LDA run on tetragonal (P42/nmc) HfO₂ doped with 6.25 at.% Si (cation basis), film constrained in plane to the (001) net of the polar phase, biaxially strained by -2%, own lowest-energy orientation, alloy modeled by one Hf₃₀Si₂O₆₄ SQS (remark: not checked against measurements; the tetragonal cell is distorted, and is tetragonal only on average) finished: min(apc, bpc, cpc) = 4.849 Å, intermediate pseudocubic lattice constant = 5.103 Å, longest pseudocubic lattice parameter = 5.171 Å
ωB97X-D3(BJ) run on gaseous TeBr⁺, triplet, cation of: tellurium monobromide finished: Te Hirshfeld charge = 0.77 e, Br Hirshfeld charge = 0.23 e, Hirshfeld spin population ρ_spin(Te) = 1.66, Hirshfeld spin population ρ_spin(Br) = 0.34
LDA run on Ca-doped polar orthorhombic HfO₂ (Pca2₁) with Ca on 6.25% of cation sites and charge-compensating vacancies on 3.12% of O sites, (001) thin film under -2% biaxial strain, one quasirandom Hf₃₀Ca₂O₆₂ supercell (remark: not checked against measurements) finished: ⟨ε^S⟩, static relative permittivity = 20.0, static relative permittivity εr along the film normal at constant strain = 21.7, average ion-clamped dielectric constant ε∞ = 5.04, static dielectric constant for E ∥ a (long axis), clamped cell = 17.8, ε22(0), electronic plus ionic, at fixed strain = 20.4, κ along the polar axis c (static, fixed strain) = 21.7
B2GP-PLYP-D3(BJ)//ωB97X-D3(BJ) run on gaseous GeMe3(Me-amd), name: (N,N'-dimethylacetamidinato)trimethylgermane (remark: not checked against measurements) finished: IE_v = 7.61 eV, adiabatic ionisation potential (AIP) = 7.27 eV
transition-state theory on r2SCAN+rVV10 run on non-crystalline Al₂O₃, reaction Al-O + NH3 → Al-NH2 + H-O of one molecule with one Al-O bond, for cleavage of one 1.88 Å bond selected for a low transition-state energy, where the attacked Al has 5 O neighbors and the departing O has 3 Al neighbors, with angles of 94° and 131° to the bond at that O (remark: not checked against measurements; a learned potential made the glass; other bonds change too; includes the molecule's move from another atom, where it may react more easily; the attacked bond doesn't fully break; no tunnelling or back reaction) finished: log10 prefactor (s⁻¹, incl. ZPE term, 25 °C) = 15.2, log10 prefactor (s⁻¹, incl. ZPE term, 400 °C) = 14.1, log10 prefactor (s⁻¹, incl. ZPE term, 900 °C) = 13.7
r2SCAN run on amorphous InGaZnO₄ (a-InGaZnO₄), Ga atom (bonded to 4 O; 3.91 Å from the defect) at an O vacancy holding one H (charge -1; as H on metal; the missing O was bonded to 3 In and 1 Ga; nearest metals Ga at 1.5 Å, Zn at 1.9 Å, Ga at 2.2 Å, Zn at 3.2 Å and Ga at 3.3 Å) (remark: such values missed their lab check; a learned potential made the glass; metals trap two of the electrons, and in HSE06 such forms are almost never as stable as charge +1) finished: ⁷¹Ga NMR quadrupolar coupling parameter C_Q = 21.3 MHz, electric field gradient asymmetry parameter = 0.76
r2SCAN run on polar orthorhombic ZrO₂ (Pca2₁) with N on 3.12% of anion sites, charge-compensated by vacancies on 1.56% of O sites, (111) film, ε_biaxial = +2%, Zr₃₂O₆₁N₂ per cell, monodomain, long axis ∥ x_1, P (vs. fluorite) along +x_3 (remark: not checked against measurements) finished: elastic stiffness C44 = 73 GPa, elastic stiffness C55 = 59 GPa, elastic stiffness C66 = 92 GPa
B2GP-PLYP-D3(BJ)//ωB97X-D3(BJ) run on gas-phase dissociation SnPhCl3 → SnCl3 + Ph (remark: not checked against measurements) finished: bond dissociation energy at 0 K = 3.37 eV
DD-r2SCAN run on quartz (silicon dioxide) [P3₂21, no. 154], fluorine-for-oxygen substitution, most favourable atomic arrangement for each defect charge (remark: not checked against measurements) finished: relaxation volume ΔV_rel of the +1 charge state, Fermi energy at the valence band edge = -3.3 Å3, V_rel (q = +1, EF = CBM) = 17.4 Å3, strain derivative of the defect formation energy, dE_f/dε, for biaxial tension in the (001) plane, q = +1, EF at the VBM = 20 meV/%, minimum ∂E_form/∂ε over orientations, uniaxial tension along [100] with lateral relaxation, charge state +1, Fermi level at Ev = 5 meV/%, max. dE_f/dε over orientations (uniaxial stress ∥ [100], tensile ε > 0, q = +1, EF = E_VBM) = 16 meV/%
r2SCAN run on gadolinium- and titanium-doped Pca2_1 HfO₂ with the two dopants on 6.25% and 3.12% of the cation sites respectively and 1.56% of the O sites vacant for charge compensation, σ = 0, Hf₂₉Gd₂TiO₆₃ SQS (one configuration), homogeneous P reversal through Pbcm, O anions traversing the metal planes (remark: the same calculation in r2SCAN+rVV10 missed its lab check; real films switch at far lower fields) finished: ideal coercive field from the steepest point of the switching energy profile, forward = 17.2 MV/cm, intrinsic Ec from the steepest slope of the path (backward) = 19.7 MV/cm
PBE0-D3(BJ)//ωB97X-D3(BJ) run on gas-phase dissociation MgMe(NH2) → Mg(NH2) + CH3 (remark: not checked against measurements) finished: bond dissociation energy at 0 K = 2.60 eV
HSE06 on r2SCAN geometries run on amorphous In-Zn oxide (In:Zn = 1:3), Zn atom (neighbours O at 1.90, 1.99 and 2.05 Å; nearest metal Zn at 2.66 Å; 2.17 Å from the defect) with the most spin in its sphere at an O vacancy (charge +1; the missing O was bonded to 1 In and 3 Zn; nearest metals Zn at 2.0 Å, Zn at 2.2 Å, In at 2.4 Å, Zn at 2.8 Å and Zn at 3.4 Å) (remark: not checked against measurements; a learned potential made the glass; it may ionize in a larger cell; the isotropic part lacks core polarization; this form is never the stable one in HSE06) finished: Fermi contact term a_iso for ⁶⁷Zn = 319 MHz, smallest-magnitude ⁶⁷Zn A-tensor principal component = 310 MHz, ⁶⁷Zn hyperfine coupling Ayy (intermediate-magnitude principal value) = 310 MHz, largest-magnitude ⁶⁷Zn A-tensor principal component = 338 MHz
LAK on r2SCAN geometries run on amorphous oxide with a metal composition of In:Ga:Zn = 2:2:1, O atom (bonded to 2 In and 2 Ga; 2.98 Å from the defect) at interstitial H (charge +1; as a hydroxyl; nearest metals Ga at 2.5 Å, Zn at 2.6 Å, In at 2.8 Å, In at 2.8 Å and In at 3.0 Å) (remark: such values missed their lab check; a learned potential made the glass) finished: oxygen-17 quadrupolar coupling C_Q = -3.19 MHz
PW6B95-D3(BJ)//ωB97X-D3(BJ) run on gas-phase reaction MoO2Br2 + B(OH)(OSiH3)2 → MoO2(OB(OSiH3)2)Br + HBr, second reactant: a molecular model of boron's hydroxyl; surface modeled: silica (remark: not checked against measurements; another of the model's groups binds in the highest saddle, which may lie too low) finished: activation enthalpy at 298 K relative to the separated reactants on the singlet surface = 55.8 kJ mol⁻¹
PBE0-D3(BJ) on r2SCAN+rVV10 geometries run on non-crystalline La₂O₃, over an ensemble of 5 cells of 105 atoms (remark: a learned potential made the glass) finished: calculated median zone-centre band gap, inclusive of band-tail states = 5.51 eV
RPBE//r2SCAN+rVV10 run on Ru(0001) at a terrace loading of 1.0 F/nm², etch step *RuO3 + *F → RuO3F(g) (the Ru is an adatom, and takes F from the terrace), 1.01 nm² slab cell (remark: not checked against measurements; a structure isn't fully relaxed; its electronic state is in doubt; other bonds change too) finished: reverse activation energy from the adsorbed products = 0.17 eV
HSE06 on r2SCAN geometries run on amorphous oxide with a metal composition of In:Ga:Zn = 2:1:1, O atom (bonded to 4 In; 3.07 Å from the defect) at interstitial H (charge -1; as H on metal; nearest metals Zn at 1.5 Å, Ga at 2.1 Å, In at 2.6 Å, In at 3.2 Å and Ga at 3.5 Å) (remark: such values missed their lab check; a learned potential made the glass; usually not the lowest form at this charge) finished: oxygen-17 quadrupolar coupling C_Q = 2.58 MHz
HSE06 on r2SCAN geometries run on amorphous Ga-Zn oxide (Ga:Zn = 5:1), O atom (bonded to 3 Ga; 3.26 Å from the defect) at an O vacancy holding one H (charge -1; as H on metal; the missing O was bonded to 3 Ga; nearest metals Ga at 1.6 Å, Ga at 1.8 Å, Ga at 2.1 Å, Ga at 3.4 Å and Ga at 3.4 Å) (remark: such values missed their lab check; a learned potential made the glass; metals trap two of the electrons, and in HSE06 such forms are almost never as stable as charge +1) finished: oxygen-17 quadrupolar coupling C_Q = 5.99 MHz
ωB97M-V//r2SCAN+rVV10 run on amorphous Si3N4 with 4.3 NH2 and 4.3 NH per nm², reaction N-H* + AlHMe2 → N-AlMe2* + H2 (AlHMe2 = hydridodimethylaluminium), 1.16 nm² cell (remark: not checked against measurements; its edge-sharing tetrahedra may be unusually reactive; one patch of a glass that a learned potential made; the gaseous product is hardly bound there; the slab has a lower form) finished: reaction energy from the separated reactants to the adsorbed products = -1.20 eV
RPBE on r2SCAN geometries run on hexagonal AlTi₂N [P6₃/mmc, no. 194], vacancy-assisted tungsten migration, substitutional on the Al site, paired with V_Al (remark: the same calculation in r2SCAN missed its lab check) finished: extrinsic diffusion activation energy (fixed vacancy concentration) = 1.00 eV
r2SCAN-D4/SMD//B3LYP-D4 with no outer waters and a literature proton hydration energy run on aqueous complexation equilibrium VO₂(OH)₂⁻ + H⁺ + Cl⁻ = VO₂Cl(OH)⁻ + H₂O (remark: not checked against measurements, and ωB97M-V/SMD's mean absolute error on binding constants is 8.1 log units) finished: common logarithm of the reaction equilibrium constant at 25 °C = 8.9
scalar-relativistic Hartree-Fock run on single gas-phase pair of neutral As and Rh atoms, collision: head-on, energy: CM frame, electronic state: lowest found (remark: not checked against measurements) finished: turning-point distance for a collision energy of 3 eV = 1.850 Å, turning-point distance for a collision energy of 10 eV = 1.611 Å, turning-point distance for a collision energy of 30 eV = 1.372 Å, turning-point distance for a collision energy of 100 eV = 1.115 Å, turning-point distance for a collision energy of 300 eV = 0.876 Å, turning-point distance for a collision energy of 1000 eV = 0.630 Å
r2SCAN run on rutile titania [P4₂/mnm, no. 136], fluorine at an interstitial site (remark: the guest may have taken a host atom's site) finished: Bader charge of the F atom in charge state +1 = -0.77 e
PBE0-D3(BJ) run on gas-phase reaction SiCpCl3 → SiCl3 + Cp (remark: not checked against measurements) finished: BDE_298 = 302.1 kJ mol⁻¹, molar reaction entropy Δ_rS_m at 298 K and 1 bar = 195 J/(mol K)
r2SCAN + Boltzmann transport with a constant relaxation time run on α-Pt₃Nb, r2SCAN cell and atomic positions, with b > c > a (remark: this method missed its lab check on Hall coefficients for a constant mean free path; so anisotropic that a polycrystal's value can lie far from the mean) finished: ordinary Hall coefficient for B ∥ a and ωcτ ≪ 1 at 295 K (RH < 0 for electrons) = 7.64 ×10⁻¹⁰ m³/C, ordinary RH at 295 K (H ∥ b, low-field limit, negative if electron-like) = 6.18 ×10⁻¹⁰ m³/C, low-field ordinary Hall coeff. (295 K, B ∥ c, n-type negative) = 3.54 ×10⁻¹⁰ m³/C, directional mean of the ordinary Hall coefficient for ωcτ ≪ 1 at 295 K (RH < 0 for electrons) = 5.79 ×10⁻¹⁰ m³/C
PBEsol on r2SCAN geometries run on sandwich of m-phase HfO₂(010) between tungsten (110) slabs (oxygen content raised by 5.6 atoms per nm²), interstitial N (1.7 Å into the monoclinic HfO2(010) from the electrode's outer plane; nearest its centre are N at 0.0 Å, W at 2.0 Å and Hf at 2.1 Å) in a stack (remark: atoms' shifts narrowly missed their lab check; one small model of the interface; atoms move off their sites) finished: initial-state contribution to the defect-induced O 1s binding-energy shift of an atom 3.4 Å from the defect's center = -0.05 eV, initial-state contribution to the defect-induced W 4f binding-energy shift of an atom 3.5 Å from the defect's center = -0.04 eV, initial-state contribution to the defect-induced O 1s binding-energy shift of an atom 3.7 Å from the defect's center = -0.01 eV, initial-state contribution to the defect-induced O 1s binding-energy shift of an atom 3.8 Å from the defect's center = -0.18 eV
ωB97X-D3(BJ) run on PtCl₂(CO)₂ + SiH₄ → Pt(SiH₃)Cl(CO)₂ + HCl (silylation, gas phase) finished: length of the new platinum–silicon bond in the first reaction product = 2.36 Å, MBO(Pt–Si) for the new bond in the first product = 0.83, charge on Pt in the first product from Hirshfeld population analysis = 0.20 e, H-Cl bond length in the second product (bond formed by the reaction) = 1.28 Å, Mayer bond order (MBO) of the newly formed H–Cl bond in the second product = 0.99
B2GP-PLYP-D3(BJ)//ωB97X-D3(BJ) run on gaseous AsH2I, name: iodoarsine finished: IE_v = 9.22 eV
r2SCAN run on cubic tantalum metal [Im-3m, no. 229], under equibiaxial tensile strain in the (110) plane, relaxed along the normal (remark: past the first instability in r2SCAN) finished: in-plane normal stress component parallel to [001] at the stress maximum (positive if tensile) = 8.47 GPa, normal stress along the in-plane direction transverse to [001] at the highest stress (tensile positive, compressive negative) = 23.3 GPa, d_min(Ta–Ta) at peak stress (neighbor pairs of the unstrained lattice) = 2.74 Å, longest Ta–Ta bond length at peak stress (bonds as defined in the unstrained crystal) = 3.70 Å
PBEsol + defect scattering theory run on cubic aluminum [Fm-3m, no. 225], aluminum vacancy finished: residual resistivity increase per at.% of defects, dilute limit = 1.37 μΩ cm per at.%
ωB97M-V/C-PCM//B3LYP-D4 run on acid hydrolysis of the Al–O bond in the Al₂O₃ cluster model Al(OH)F(H₂O)-OAl(OH)₂(H₂O) by aqueous H₃O⁺, hydrolysis in 1 M etchant with 3 extra explicit solvent waters (remark: this method missed its lab check; includes the metal's uptake of water; the metal may hold too few waters; forms with a further bridge, which can be much lower, were left out) finished: relative Gibbs energy of the pre-reactive complex (25 °C, separated reactants as zero) = -78.6 kJ mol⁻¹, ΔG‡ (Al–O cleavage, 25 °C, vs. separated reactants) = 1.2 kJ mol⁻¹, ΔG(separated reactants → product complex) at 25 °C = -16.2 kJ mol⁻¹
LAK on r2SCAN geometries run on amorphous oxide with a metal composition of In:Ga:Zn = 1:3:6, O atom (neighbours Ga at 1.86 Å (which has 3 O), Zn at 2.02 Å (4 O), Zn at 2.10 Å (4 O), Zn at 2.16 Å (5 O); 3.2 Å from the defect) at an O vacancy (charge +1; the missing O was bonded to 1 Ga and 2 Zn; nearest metals Zn at 1.6 Å, Ga at 1.8 Å, Zn at 2.4 Å, Zn at 2.6 Å and Ga at 2.8 Å) (remark: not checked against measurements; a learned potential made the glass; this form is never the stable one in HSE06) finished: one-third of the trace of the ¹⁷O hyperfine tensor = -31.0 MHz, ¹⁷O hyperfine tensor eigenvalue closest to zero = -19.7 MHz, ¹⁷O hyperfine principal value (intermediate in magnitude) = -20.2 MHz, largest-magnitude principal component of the oxygen-17 hyperfine interaction = -53.2 MHz